TaNi [Pm-3m] (lattice fixed to that of TaRu) was studied in DFT-r2SCAN (remark: doubtful), where its shear modulus (Hill average) equals 26.90 GPa, its Young's modulus (Hill average) equals 76.00 GPa, its elastic constant C11 equals 171.2 GPa, its elastic constant C12 equals 131.9 GPa, its elastic constant C44 equals 33.19 GPa and its Poisson's ratio (Hill average) equals 0.413.
Within PET-OMAD-S+D3(BJ) (machine-learned potential), Al2PAs [R3m] (-2.4% biaxial strain in the (11-20) plane) is found to have a volume of 20.4 Å³/atom.